Computed values

DFT-r2SCAN run on Hf5Si4 [#92] finished: N(EF) = 0.51 per eV per atom
DFT-r2SCAN run on Y3PtSe2 [Fddd] finished: intraband plasma frequency = 1.84 eV, square root of the mean-square Fermi velocity = 2.62 ×10⁵ m/s, resistivity–mean free path product (ρλ) = 39.8 ×10⁻¹⁶ Ω m², smallest intraband plasma frequency = 1.66 eV, highest plasma frequency ωp in any direction = 2.09 eV, electrical resistivity times electron mean free path (ρ·λ) for transport along the best axis = 32.3 ×10⁻¹⁶ Ω m²
r²SCAN+rVV10 run on In2Sr3P4 [#58] finished: shear elastic modulus = 32.0 GPa, E-modulus = 79.0 GPa, Poisson's ratio (μ) = 0.23, density ρ = 4.27 g/cc, inverse volume compressibility = 46.0 GPa, universal anisotropy index A^U = 0.85 [expt.: density = 4.28 g/cm³ (orthorhombic, X-ray density)]
DFT-r2SCAN run on Fe7Y2 [#166] finished: Y-4d N(EF) per eV per Y atom = 0.38, Fe-3d N(EF) per eV per Fe atom = 0.54
r²SCAN+rVV10 run on SnTb2I2 [#166] finished: minimum Tb–Sn interatomic distance = 3.04 Å, minimum Tb–I interatomic distance = 3.17 Å
DFT-r2SCAN run on Ni12Y [#139] finished: magnetization M = 0.54 μB per atom
DFT-r2SCAN run on Ti6NiCu [I4/mmm] finished: largest on-site spin moment (sphere-integrated) = 0.44 Bohr magnetons
DFT-r2SCAN run on TcYbO3 [#161] finished: computed energy band gap = 0.00 eV
DFT-r2SCAN run on FeLa2N2 [#139] finished: magnetization M = 0.00 μB per atom
r²SCAN+rVV10 shifted to the HSE06 gap run on C2H5Cl [#14] finished: static index of refraction (electronic only) = 1.58, optical permittivity ε_opt = 2.50, refractive index at 589 nm = 1.59, long-wavelength refractive-index anisotropy = 0.109, birefringence at 589 nm = 0.115, Abbe number (νd) = 64
DFT-r2SCAN run on V2Sr3O3S4 [#173] finished: saturation magnetization = 0.098 T
DFT-r2SCAN run on Rh2MnMg [#123] finished: minimum Mn–Rh interatomic distance = 2.61 Å, minimum Mg–Rh interatomic distance = 2.68 Å
DFT-r2SCAN run on GaTiMn2 [#123] finished: unscreened Drude ħω_p = 3.38 eV, smallest principal value of unscreened ħω_p = 2.67 eV, lowest bulk plasmon energy = 18.19 eV, solar absorptance of an opaque sample = 43 %, visible transmittance T_vis at a film thickness of 10 nm = 22 %, bandwidth of hyperbolic dispersion = 0.00 eV
r²SCAN+U run on FeBi2YO6 [#146] finished: energy above the convex hull = 87 meV per atom, density ρ = 7.68 g/cc, formation energy E_f calculated with spin–orbit coupling (SOC) = -1.945 eV per atom
DFT-r2SCAN run on Be2TlRbF8 [#12] finished: effective mass of electrons = 1.60 m0
DFT-r2SCAN run on AlMnIr2 [#123] finished: average net Bader charge per Ir atom = -1.61 e, average net Bader charge per Mn atom = 0.96 e, average net Bader charge per Al atom = 2.27 e